* near-interface Ge vacancy in SiO2/Si0.75Ge0.25(001) (Si0.75Ge0.25 pseudomorphic to Si), 6.1 Å into the Si0.75Ge0.25 from interface 2, at a site bonded to 1 Ge + 3 Si: TASK (remark: one site in one model; shallow levels aren't counted; a nearby site is lower; a lower state of another sort isn't counted) equilibrium charge state with E_F = E_VBM of Si0.75Ge0.25 0.00 e, stable charge state for the Fermi level at the Si0.75Ge0.25 conduction band minimum -2 e